{"formula": "SiO2 on Si(001)", "case": "Si atom (bonded to 1 O at 1.67 Å and 3 Si at 2.36 to 2.57 Å; 1.4 Å from the defect's centre; 0.6 Å into the Si from the interface) at an O vacancy (charge 0; 0.5 Å into the amorphous SiO2 from the interface) in a stack", "xc": "HSE06 ΔSCF", "remark": "atoms' shifts narrowly missed their lab check; one small model of the interface; the frozen core made Si's shifts 12% too large in test molecules", "core-level Si 2p binding-energy shift (relative to the mean line inside the Si without the defect) [eV]": 1.33}
{"formula": "Si", "case": "lattice vacancy paired with a substitutional Te dopant, charge -2, atom: Si with 3 Si at 2.35 to 2.37 Å and 1 Te at 2.86 Å, 2.3 Å from the defect", "xc": "PBEsol ΔSCF on r²SCAN geometries", "remark": "such values missed their lab check; one k-point can split like atoms by about 0.3 eV; the frozen core may make Si's shifts 10 to 20% too large; less sure, as charge may have moved towards the hole", "core-level Si 2p binding-energy shift (relative to the perfect crystal) [eV]": -0.89}
{"formula": "nitrided SiO₂/4H-SiC (polar faces)", "case": "Si atom (bonded to 2 O at 1.61 to 1.82 Å and 2 N at 1.71 to 1.73 Å; 2.4 Å from the defect's centre; 1.6 Å into the amorphous SiO2 from the interface at the Si face (0001) of 4H-SiC) at an O vacancy (charge +2; 3.0 Å into the amorphous SiO2 from the interface at the Si face (0001) of 4H-SiC) in a stack", "xc": "HSE06 ΔSCF", "remark": "atoms' shifts narrowly missed their lab check; one small model of the interface; the frozen core made Si's shifts 12% too large in test molecules", "core-level Si 2p binding-energy shift (relative to the same atom without the defect) [eV]": 1.98}